Calculated properties

Compound  Symmetry  Case  Theory  Remark  Result
post-reactive complex for TiI4 + Ga(CH3)3 → Ti(CH3)I3 + Ga(CH3)2I (ligand exchange, gas phase)  -  singlet  PBE0-D3(BJ)//ωB97X-D3(BJ)  not checked against measurements  ΔH(298 K) relative to separated reactants -48.0 kJ mol⁻¹
baddeleyite (ZrO2)  -  magnesium incorporated on the zirconium sublattice adjacent to silicon incorporated on the zirconium sublattice, charge -2, atom: Si with 4 O at 1.64 to 1.73 Å and 1 Mg at 2.87 Å, part of the defect  r²SCAN  -  ground-state q_Bader(Si) 3.15 e
amorphous-phase AlN  -  reaction Al-N + CH3OH → Al-OCH3 + H-N of one molecule with one Al-N bond, lowest found in a search over such bonds  rev-vdW-DF2 on r²SCAN+rVV10 geometries  the same calculation in r2SCAN+rVV10 missed its lab check on reaction energies; a learned potential made the glass; the search is unsure in glasses with a metal  net reaction energy E_rxn (reference: molecule in vacuum and empty glass matrix, negative values favorable) 1.30 eV
Si0.5Ge0.5(100), with OH on each dimer's Si and H on its Ge, on alternate sides of the row  -  N atom (in C11H24N3Zr; bonded to 2 C and Zr; one of 2 alike) of reacted ZrCp(NMe2)3 (turned into C11H24N3Zr (with H from the slab, on O)), coverage 0.82 per nm²  PBEsol ΔSCF on r²SCAN+rVV10 geometries  not checked against measurements; one random arrangement of the alloy; other products may be lower  N 1s chemical shift relative to N bonded to 2 C and Zr in gaseous cyclopentadienyltris(dimethylamido)zirconium, averaged over 3 such atoms -1.09 eV
amorphous Ga-Zn oxide (Ga:Zn = 5:1)  -  Ga atom (bonded to 4 O at 1.83 to 1.89 Å), defect-free, quenched sample 5  HSE06 on r²SCAN geometries  such values missed their lab check; a learned potential made the glass  quadrupole interaction constant C_Q of the ⁷¹Ga nucleus 10.5 MHz
C1 Nb1  Fm-3m, No. 225  in tension along [111], other stresses relaxed  r²SCAN  past the first instability in r2SCAN  smallest niobium–carbon separation at maximum stress between atoms that were neighbours at zero strain 2.42 Å; length of the longest original Nb–C bond at the stress maximum 2.42 Å
bare β-Si3N4(10-10)  -  etch step ClF3(g) → ClF2 (on 2 N) + F (on 1 Si), with the surface's N-Si and N-Si parted (ClF3 breaking its Cl-F bond), 1.32 nm² cell  r²SCAN+rVV10  -  theoretical band gap of the thin slab before the reaction step, including surface states 1.86 eV; theoretical energy gap Eg of the thin slab with its surface states after reaction, before product desorption 2.06 eV
h-BN  -  beryllium incorporated on the boron sublattice adjacent to the hydrogen interstitial, at the measured lattice, charge 0, atom: N with 2 B at 1.40 to 1.41 Å and 1 Be at 1.54 Å, 1.5 Å from the defect  r²SCAN  -  ground-state q_Bader(N) -2.26 e; defect-induced change in the Bader charge on nitrogen -0.04 e
wurtzite BeO  P6_3mc, No. 186  chromium interstitial, in the lowest form on its migration path  HSE06  a rival form or path lies close; not checked against measurements  V_rel (q = +3, EF = VBM) 18.9 Å³; Ω_rel for q = +3 with EF at the conduction-band minimum 42.9 Å³
reaction Cu(acac)2(g) + H2(g) → Cu(s) + Hacac(g) + CH3CCH(g) + CH2CO(g) + H2O(g)  -  Hacac: acetylacetone (enol), acac: acetylacetonate  RPBE//rev-vdW-DF2  this method missed its lab check, putting depositions too far uphill  reaction energy (electronic) 1.62 eV; reaction free energy at 200 °C with each gas at 1 bar -0.21 eV; reaction free energy at 300 °C with each gas at 1 bar -0.58 eV; reaction free energy at 400 °C with each gas at 1 bar -0.94 eV
amorphous SiO2 with 1.4 free OH per nm²  -  reaction Si(CH3COO)* + CH3COOH(g) → Si(CH3COO)2* + H* (on O) at a top Si atom (originally bonded to 4 O), 1.45 nm² cell  ωB97M-V//r²SCAN+rVV10  not checked against measurements; a state may be metastable; another Si also takes a fifth neighbour, which the equation doesn't show; one patch of a glass that a learned potential made; the site is in a strained three-membered ring; the surface is metastable, as it has a lower form  reaction energy of ligand uptake -0.72 eV
surface dissociation step CH3O* + * → CH3* + O* on Hf/N-terminated HfN(100)  -  -  RPBE//rev-vdW-DF2  -  barrier height from the adsorbed reactant to the transition state 2.11 eV